triclinic AuInGa14O24 (P1, no. 1), (110)-oriented surface
functional: r²SCAN
surface energy per unit area: 0.44 J m⁻²

monoclinic Ga5GeBiAs3 (Cm, no. 8), (010)-oriented surface
functional: r²SCAN
surface energy per unit area: 0.62 J m⁻²

monoclinic Mg3Ta4O12F2 (P21/c, no. 14), (010)-oriented surface
functional: r²SCAN
surface energy per unit area: 1.26 J m⁻²

BeSi30N40 (Pm), (100) surface
functional: r²SCAN
remark: may be polar
surface energy per unit area: 2.65 J m⁻²

trigonal HoCuZn2O4 (P-3m1, no. 164), (11-20)-oriented surface
functional: r²SCAN
surface energy per unit area: 1.06 J m⁻²

tetragonal CsZr2N3 (I4/mmm, no. 139), (101)-oriented surface
functional: r²SCAN
surface energy per unit area: 0.91 J m⁻²

tetragonal V7Ir (I4/mmm, no. 139), (101)-oriented surface
functional: r²SCAN
surface energy per unit area: 3.12 J m⁻²

hexagonal GdCr7N16 (P-6m2, no. 187), (10-11)-oriented surface
functional: r²SCAN
surface energy per unit area: 0.89 J m⁻²

orthorhombic Ba2Cd3O5 (Immm, no. 71), (105)-oriented surface
functional: r²SCAN
surface energy per unit area: 0.68 J m⁻²

Sr5Cr2O7 (Immm), (110) surface
functional: r²SCAN
surface energy per unit area: 0.99 J m⁻²

hexagonal MnFeGe (P-62m, no. 189), (30-32)-oriented surface
functional: r²SCAN
remark: perhaps lowered by a distortion
surface energy per unit area: 1.44 J m⁻²

triclinic BiCuBr4 (P-1, no. 2), (1-10)-oriented surface
functional: r²SCAN
surface energy per unit area: 0.12 J m⁻²